- rhombohedral Pb₂₆SiS₂₇ in R3m: r2SCAN+rVV10 formation enthalpy -0.64 eV atom⁻¹
- Lu2CuAl in P4/mmm, (212) surface: GGA-PBEsol surface energy σ 1.49 J m⁻²
- GeSi15C16 in Pmm2, C vacancy: the study of a defect in DD-RSH-CAM (with r2SCAN+rVV10's lattice and size correction) donor level below the CBM (DD-RSH-CAM) 0.65 eV, DD-RSH-CAM energy separation between the deepest carbon vacancy level and the closer band edge 0.75 eV
- iseite (Mn₂Mo₃O₈): HSE06 (on a learned potential's structures, which DFT didn't relax again where its forces were small, with any size correction from that potential's own relaxations, and in HSE06's lattice) HSE06-calculated migration energy E_m of Cu_i along the easiest route 0.69 eV
- Cs2Rb6K4Na2Si4Te3F24 in R-3m: r²SCAN formation enthalpy -2.95 eV atom⁻¹
- monoclinic cesium copper molybdenum oxide CsCuMo₃O₁₀(100) in P2₁/m, on: cation: r2SCAN+U adsorption energy for H₂O bound to a cationic metal or metalloid centre -0.45 eV
- monoclinic RbLa₂Ti₂TaO₁₀ in P2₁/c: r²SCAN calculated density 5.77 g/cc, signed distance to the hull of all other phases (positive above) 26 meV per atom, cohesive energy (E_coh) 6.77 eV atom⁻¹
- orthorhombic strontium lanthanum indium sulfide SrLaInS₄ in Pnma: HSE computed band gap 2.71 eV